First-principles data

According to PET-OMat-S (machine-learned potential), Al4InP3As2 (space group Cm, monoclinic) has a formation energy per atom of -0.5 eV/atom.
According to GGA-PBEsol, NbTa2C3 (space group Immm, orthorhombic) has a formation energy per atom of -0.7 eV/atom.
At the PBE+D3(BJ) level, a sheet of BiSb3Se2Te4 (space group Cm) (1 layer) shows a formation energy per atom of -0.1 eV/atom.
At the r²SCAN level, WIrO4 (space group I41md) shows a formation energy per atom of -1.5 eV/atom.